Q: What does hybrid DFT (HSE06) give for TaW7 [#123]?
A: The density of electronic states g(E) within roughly 0.2 eV on either side of the Fermi level is 0.256 states/eV per atom.

Q: What does DFT (PBEsol) give for Cr5Si [Cmmm]?
A: The density of electronic states g(E) within roughly 0.2 eV on either side of the Fermi level is 0.527 states/eV per atom.

Q: What does r2SCAN+D3(BJ) give for Te3Se4 [C2/m] (at 6 GPa)?
A: The density of electronic states g(E) within roughly 0.2 eV on either side of the Fermi level is 0.349 states/eV per atom.

Task: estimate the DFT (PBEsol) result for Cu8AgAu [#10] (on the lattice of Pt8AgAu).
Answer: density of electronic states g(E) within roughly 0.2 eV on either side of the Fermi level 0.316 states/eV per atom

Task: estimate the DFT (PBEsol) result for Fe4Co2PdNi [P4mm] (-2% uniaxial strain along [110]).
Answer: density of electronic states g(E) within roughly 0.2 eV on either side of the Fermi level 0.928 states/eV per atom, DOS spin polarization near EF -65.51 % and maximum local spin moment 2.804 μB

Task: estimate the hybrid DFT (HSE06) result for WRu2Zn [#123].
Answer: density of electronic states g(E) within roughly 0.2 eV on either side of the Fermi level 0.376 states/eV per atom, avg. Fermi velocity vF 4.082 10⁵ m/s, shear modulus (VRH average) 110.6 GPa, Hill-averaged Young's modulus 288.4 GPa, elastic tensor component C11 375.9 GPa and elastic tensor component C12 236.0 GPa

Task: estimate the DFT (PBEsol) result for Ta3Nb2Rh [P4/mmm] (-0.75% biaxial strain in the (001) plane).
Answer: density of electronic states g(E) within roughly 0.2 eV on either side of the Fermi level 0.826 states/eV per atom, ΔE vs. the undeformed cell 2.143 meV atom⁻¹ and mean in-plane normal stress in the tension-positive convention -2.419 GPa

Task: estimate the r2SCAN+rVV10 result for TaW2Re4 [#107].
Answer: density of electronic states g(E) within roughly 0.2 eV on either side of the Fermi level 0.715 states/eV per atom

Q: What does DFT (PBEsol) give for Hf2Pt2Co2ZnGa [#115] (+0.75% uniaxial strain along [110])?
A: The density of electronic states g(E) within roughly 0.2 eV on either side of the Fermi level is 0.636 states/eV per atom, the DOS spin polarization near EF is -18.85 %, the maximum local spin moment is 0.968 μB, the ΔE vs. the undeformed cell is -0.331 meV atom⁻¹ and the σ (uniaxial, tension positive) is -0.734 GPa.

Q: What does SCAN give for trinickel silicide [#221] (+2.4% shear strain between [110] and [001])?
A: The density of electronic states g(E) within roughly 0.2 eV on either side of the Fermi level is 0.534 states/eV per atom, the avg. Fermi velocity vF is 1.587 10⁵ m/s, the ΔE vs. the undeformed cell is 3.061 meV atom⁻¹ and the τ is 3.963 GPa.

Q: What does r2SCAN-L give for HfNi3Si4 [#6] (-4.5% biaxial strain in the (010) plane, other dimensions held)?
A: The density of electronic states g(E) within roughly 0.2 eV on either side of the Fermi level is 0.390 states/eV per atom, the ΔE vs. the undeformed cell is 74.20 meV atom⁻¹ and the mean in-plane normal stress in the tension-positive convention is -20.95 GPa.

Q: What does hybrid DFT (HSE06) give for Nb6FeBi2 [#189] (-1.5% biaxial strain in the (11-20) plane)?
A: The density of electronic states g(E) within roughly 0.2 eV on either side of the Fermi level is 0.552 states/eV per atom.

Q: What does r2SCAN+SOC give for Pt3Cu2 [#166] (at 20 GPa)?
A: The density of electronic states g(E) within roughly 0.2 eV on either side of the Fermi level is 0.678 states/eV per atom.

Q: What does optB88-vdW give for MnP-type molybdenum monoarsenide [#62] (+2% biaxial strain in the (001) plane)?
A: The density of electronic states g(E) within roughly 0.2 eV on either side of the Fermi level is 0.631 states/eV per atom.

Task: estimate the DFT-LDA result for Ni3Cu2Co2 [#12].
Answer: density of electronic states g(E) within roughly 0.2 eV on either side of the Fermi level 1.073 states/eV per atom, DOS spin polarization near EF -66.12 % and maximum local spin moment 1.560 μB

Task: estimate the SCAN+rVV10 result for Sn3S4Te2 [#156] (+2% biaxial strain in the (0001) plane).
Answer: density of electronic states g(E) within roughly 0.2 eV on either side of the Fermi level 0.220 states/eV per atom, ΔE vs. the undeformed cell 6.316 meV atom⁻¹ and mean in-plane normal stress in the tension-positive convention 1.968 GPa

Task: estimate the DFT-LDA result for TaMoRu3Co3 [#115] (+2.25% shear strain between [100] and [001]).
Answer: density of electronic states g(E) within roughly 0.2 eV on either side of the Fermi level 0.952 states/eV per atom, ΔE vs. the undeformed cell 4.202 meV atom⁻¹ and τ 4.622 GPa

Q: What does mBEEF give for NiAgCuAl [#47]?
A: The density of electronic states g(E) within roughly 0.2 eV on either side of the Fermi level is 0.397 states/eV per atom and the avg. Fermi velocity vF is 6.211 10⁵ m/s.

Q: What does r2SCAN+SOC give for Sc2Rh4Ag2B [I4/mmm] (on the lattice of Sc2Rh4Cu2B)?
A: The density of electronic states g(E) within roughly 0.2 eV on either side of the Fermi level is 0.265 states/eV per atom.

Q: What does HSE12s give for Mg3RuPd2Pb3 [P-62m]?
A: The density of electronic states g(E) within roughly 0.2 eV on either side of the Fermi level is 0.381 states/eV per atom.

Task: estimate the DFT (r2SCAN) result for Nb3C4 [#71] (on the lattice of Nb3B4).
Answer: density of electronic states g(E) within roughly 0.2 eV on either side of the Fermi level 0.400 states/eV per atom

Q: What does WC give for TiCo2NiSi4 [#6]?
A: The density of electronic states g(E) within roughly 0.2 eV on either side of the Fermi level is 0.494 states/eV per atom.

Q: What does DFT (r2SCAN) give for LuCrRh6 [P4/mmm]?
A: The density of electronic states g(E) within roughly 0.2 eV on either side of the Fermi level is 0.762 states/eV per atom, the shear modulus (VRH average) is 122.2 GPa, the Hill-averaged Young's modulus is 310.8 GPa, the elastic tensor component C11 is 354.2 GPa, the elastic tensor component C12 is 174.3 GPa and the elastic tensor component C13 is 160.9 GPa.

Q: What does MS2 give for Nb7Si [#139]?
A: The density of electronic states g(E) within roughly 0.2 eV on either side of the Fermi level is 1.093 states/eV per atom.